bare (010)-oriented β-Ga2O3 surface, surface Ga atom (bonded to 6 O; 1.5 Å below the surface's top heavy atom; one of 4 alike); HSE06 ΔSCF on r2SCAN+rVV10 geometries (remark: its lab check passed, but had no case like this; the surface is metastable, as it has a lower form; its calibration, in a metal, may not carry over); core-level Ga 2p3/2 binding energy (from the vacuum level, calibrated to one measured line) 1123.21 eV
amorphous In-Ga-Zn oxide (In:Ga:Zn = 2:1:1), O atom (bonded to 2 Ga and 1 Zn; 3.49 Å from the defect) at an O vacancy (charge +2; the missing O was bonded to 2 In and 2 Ga; nearest metals In at 2.2 Å, In at 2.5 Å, Ga at 2.5 Å, Ga at 2.6 Å and In at 3.0 Å); r2SCAN (remark: such values missed their lab check; a learned potential made the glass; includes a lasting rearrangement of the glass); quadrupole coupling C_Q of ¹⁷O 3.94 MHz; field-gradient asymmetry η 0.86
Al + Nb system (two neutral atoms in free space), lowest-energy electronic solution found; scalar-relativistic r2SCAN; highest occupied orbital energy (1.8 Å apart) -3.89 eV; highest occupied orbital energy (2 Å apart) -4.00 eV; highest occupied orbital energy (2.2 Å apart) -3.81 eV; highest occupied orbital energy (2.4 Å apart) -3.70 eV
monoclinic HfO2 of space group P21/c with a cation-site Si fraction of 6.25%, dopants filling adjacent cation planes in sequence normal to the polar phase's b axis, relaxed lattice, Hf30Si2O64 simulation cell; r2SCAN+rVV10 (remark: not checked against measurements); Hill bulk modulus 221 GPa; Hill shear modulus 96 GPa
amorphous Al2O3 with 7.2 OH per nm², surface Al atom (bonded to 4 O, and to C of the adsorbate; 1.4 Å below the adsorbate-free surface's top heavy atom) beside reacted C2H2 (turned into C2H3O (with OH from the slab, on Al)), coverage 0.90 per nm²; r2SCAN ΔSCF on r2SCAN+rVV10 geometries (remark: one small patch, and a learned potential made the glass; the surface is metastable, as it has a lower form; its calibration, in a metal, may not carry over; other products may be lower); core-level Al 2p3/2 binding energy (from the vacuum level of the adsorbate-free surface, calibrated to one measured line) 79.10 eV
α-quartz SiO2(0001) with 9.7 F per nm², etch step (*O)SiF3 + CF2(g) → SiF3-CF2-*O (CF2 inserting into the Si-O back bond; once the site has reacted with 1 HF), 1.44 nm² cell; r2SCAN+rVV10 (remark: charges from the smooth valence density); total Bader charge of the atoms that came from the gas (at the transition state) -0.14 e; total Bader charge of the atoms that came from the gas (with the products adsorbed) -0.08 e
OH-covered monoclinic HfO2(-111) (2.3 terminal OH nm⁻², 2.3 bridging OH nm⁻²), band of the bend of OH bonded to two Hf (the 2nd highest in wavenumber of 4 such; one mode per cell) at the reacting site after the step O-H* + WF6 → O-WF5* + HF, 1.3 nm² surface cell; rev-vdW-DF2 (remark: such values missed their lab check in r2SCAN+rVV10; the product may have lower forms); harmonic wavenumber 889 cm-1
H interstitial close to the Si(110)/SiO2 interface, d = 0.2 Å into Si from interface 1, 1-fold Si coordination for q = +1, 1-fold for q = -1; HISS (remark: one site in one model; its depth differs with its charge; the same calculation in HSE06 missed its lab check); transition level above valence band of Si (+1/-1) 1.28 eV
β-Si3N4, carbon-carbon pair (C_Si–C_N), charge +2, spin 1/2, on the N site with 3 Si at a mean 1.73 Å, about Cs symmetry, nucleus: N with 3 Si at 1.73 to 1.76 Å, 3.04 Å from the atom with the most spin, mean of 2 alike; HSE06; isotropic ¹⁴N hyperfine coupling a 2.93 MHz; axial ¹⁴N hyperfine coupling b (A∥ = a + 2b) 1.16 MHz; quadrupole coupling eQVzz/h of ¹⁴N -1.99 MHz; field-gradient asymmetry η 0.03; net spin on the atom (in its Voronoi cell) 0.021 electrons; net s spin on the atom (in its PAW sphere) 0.001 electrons
wurtzite ZnO (space group P63mc, no. 186), manganese substitutional on zinc, charge +1, spin 2, about Cs symmetry, nucleus: Mn with 4 O at 1.88 to 1.94 Å, part of the defect and with the most spin; r2SCAN on HSE06 geometries (remark: not checked against measurements); quadrupole coupling eQVzz/h of ⁵⁵Mn -46.9 MHz
reaction ZnFBr(g) + e⁻ → ZnBr(g) + F⁻(g); PBE0-D3(BJ)//ωB97X-D3(BJ) (remark: not checked against measurements); thermochemical threshold energy at 0 K 1.73 eV
reaction Co(CO)3(NO)(g) + e⁻ → Co(CO)2(NO)⁻(g) + CO(g); ωB97M-V//ωB97X-D3(BJ) (remark: not checked against measurements; spin-contaminated); thermochemical threshold energy at 0 K -0.36 eV
clean (111) facet of Cu, reaction [C2H3O2]* + Zr(NMe2)4 → NMe2* + [C2H3O2]Zr(NMe2)3* (Zr(NMe2)4 = tetrakis(dimethylamido)zirconium) at a full inhibitor layer of acetic acid (bound by AcOH → C2H3O2* + ½ H2; 6.7 per nm²), less one molecule per cell,, surface cell area 1.48 nm², p = 10 Pa; transition-state theory on r2SCAN+rVV10 (remark: not checked against measurements; from a constrained structure, not a true saddle; the top may be a constrained point on the way into the layer; with estimated vibrations); log10 of the prefactor of the reaction from the adsorbed state in s⁻¹ (250 °C) 10.7; log10 of the rate constant of the reaction from the adsorbed state in s⁻¹ (250 °C) 4.7
the reactant complex of the gas-phase ligand exchange IrCl3 + BH3 → IrHCl2 + BH2Cl, triplet; r2SCAN-D4//ωB97X-D3(BJ) (remark: not checked against measurements; strong spin-orbit coupling is left out); enthalpy at 298 K relative to the separated reactants -156.6 kJ/mol
Te + Hg system (two neutral atoms in free space), lowest electronic state found, relative to the separated-atom limit; scalar-relativistic PBE0 (remark: not checked against measurements); interaction energy (0.4 Å apart) 8899.9 eV; interaction energy (0.45 Å apart) 6230.9 eV; interaction energy (0.5 Å apart) 4520.2 eV; interaction energy (0.6 Å apart) 2543.5 eV; interaction energy (0.7 Å apart) 1476.7 eV; interaction energy (0.8 Å apart) 889.1 eV
clean (0001) facet of Ru, butanal adsorbed, surface cell area 1.01 nm²; RPBE//r2SCAN+rVV10 (remark: not checked against measurements); molecular adsorption energy (negative if bound) 0.00 eV
TiF4 + CH3OH → Ti(CH3O)F3 + HF (gas-phase protonolysis); ωB97M-V//ωB97X-D3(BJ) (remark: this method missed its lab check on activation energies; the saddle lies below the separated products); activation enthalpy at 298 K (from separated reactants, singlet path) 17.5 kJ/mol
c-CCCH2CHCCHCHCH2/Rh(211); optB88-vdW//rev-vdW-DF2 (remark: the same calculation in rev-vdW-DF2 missed its lab check); formation energy (against CH4(g) and H2(g)) 7.55 eV
rutile SnO2 (space group P42/mnm), N on O's site, charge +2, spin 1/2, about C1 symmetry, nucleus: Sn with 5 O at 1.94 to 2.44 Å and 1 N at 2.06 Å, 2.06 Å from the atom with the most spin; PBEsol on HSE06 geometries (remark: this charge is never the stable one); net spin on the atom (in its Voronoi cell) -0.004 electrons
Pt2Al3 (space group P-3m1), 0.2 at.% excess Pt; RPBE + dilute-defect thermodynamics (remark: the same calculation in r2SCAN missed its lab check on diffusion in compounds); effective activation energy at 300 °C of diffusion by the Al vacancy, formation plus migration (in the basal plane) 1.64 eV; effective activation energy at 300 °C of diffusion by the Pt vacancy, formation plus migration (in the basal plane) 5.11 eV; effective activation energy at 300 °C of diffusion by the Pt antisite-vacancy pair, formation plus migration (in the basal plane) 1.60 eV; effective activation energy at 300 °C of diffusion by the Al interstitial, formation plus migration (in the basal plane) 3.20 eV; effective activation energy at 300 °C of diffusion by the Pt interstitial, formation plus migration (in the basal plane) 1.97 eV
gas-phase reaction GeCl3(NEtMe) → GeCl3 + NEtMe; a collision-limit estimate on PBE0-D3(BJ) (remark: not checked against measurements); log10 of an upper bound on the high-pressure rate constant in s⁻¹ (200 °C) -11.3; log10 of an upper bound on the high-pressure rate constant in s⁻¹ (300 °C) -5.9; log10 of an upper bound on the high-pressure rate constant in s⁻¹ (400 °C) -2.1
Hf-doped wurtzite AlN with Hf on 6.25% of cation sites and charge-compensating vacancies on 2.08% of cation sites, σ = 0, single SQS configuration, Al44Hf3N48; LDA (remark: the same calculation in r2SCAN+rVV10 missed its lab check); electromechanical coupling kt² 10.8 %
an extra Rh atom in hydrogenated amorphous silicon carbide (SiC:H) with 42% H, charge +1, Fermi level at mid-gap, mean over cells' lowest sites; PBEsol on r2SCAN geometries (remark: not checked against measurements; the glass is a bond-switching model); solution energy (against bulk Rh) 1.27 eV; solution energy (against a free Rh atom) -5.41 eV
In-Ga-Zn oxide (amorphous, 1:3:6 metal atomic ratio), O atom (bonded to 1 In, 1 Ga and 1 Zn at 1.82 to 2.09 Å), pristine, quenched model 4; r2SCAN with semicore states (remark: such values missed their lab check; a learned potential made the glass); quadrupole coupling C_Q of ¹⁷O 4.87 MHz
MoI3* → MoI2* + I* on Mo(111); harmonic transition-state theory on RPBE//rev-vdW-DF2; log10 of the forward rate constant in s⁻¹ (200 °C) 8.6; log10 of the forward rate constant in s⁻¹ (300 °C) 9.2; log10 of the forward rate constant in s⁻¹ (400 °C) 9.7; log10 of the backward rate constant in s⁻¹ (300 °C, per site at unit coverages) 8.4
dissociative attachment of a free electron to SnBr2I (gas phase, products SnBrI⁻ and Br); B2GP-PLYP-D3(BJ)//ωB97X-D3(BJ) (remark: not checked against measurements); thermochemical threshold energy at 0 K -0.29 eV
Cd interstitial in carbon-doped oxide (SiCOH) with CH3:Si = 2:3, charge state 0, averaged over the lowest-energy site in each cell; PBEsol on r2SCAN geometries (remark: not checked against measurements; the glass is a bond-switching model); solution energy (against bulk Cd) 1.17 eV; solution energy (against a free Cd atom) -0.02 eV
gas-phase reaction Hf(OH) → Hf + OH; ωB97M(2)//PBE0-D3(BJ) (remark: not checked against measurements; spin-orbit coupling is treated only roughly); bond dissociation enthalpy at 298 K 536.6 kJ/mol
SiBr4 + SiH2 → SiH2BrSiBr3 (insertion, gas phase); PBE0-D3(BJ)//ωB97X-D3(BJ) (remark: the same calculation in ωB97M-V missed its lab check on activation energies); activation enthalpy at 298 K (from separated reactants, singlet path) -37.4 kJ/mol
third transition state in the aqueous cleavage of the Si-N bond of SiH(NH2)2-NHSiH3 (a cluster model of hydrogen-rich nitride or polysilazane) by acid hydrolysis with H3O⁺, 3 further explicit waters, etchant at 1 mol/L, associative path; at this point: 2 H transfers; B3LYP-D4/C-PCM; Si-N distance (bond to the leaving group) 1.738 Å; magnitude of the imaginary frequency 379 cm-1
Al(CH3CH(CH2)CH3)(acac) adsorbed on Al/Sc-terminated Al3Sc(111), acac: acetylacetonate; r2SCAN+rVV10//rev-vdW-DF2 (remark: the same calculation in rev-vdW-DF2 missed its lab check); formation energy (against Al(s), CH4(g), H2O(g) and H2(g)) 5.46 eV
Si(111) with a single hydrogen atom chemisorbed on each first-layer silicon atom, etch step (*Si)SiH2Cl → *SiCl + SiH2(g) (SiH2 leaving), cell area 1.15 nm²; RPBE//r2SCAN+rVV10 (remark: r2SCAN+rVV10 missed its lab check on barriers; a lower path may exist; the products lie above the transition state; the saddle covers only part of the step; the saddle may be that of another motion); activation barrier 2.24 eV; overall barrier (largest rise from any state to a later one, desorption included) 2.39 eV